Computed values

[HSE06] Ba2AgO6I in R-3: calculated widest gap in the density of states around E_F = 2.026 eV, calculated energy separation between the highest filled and lowest empty states = 2.026 eV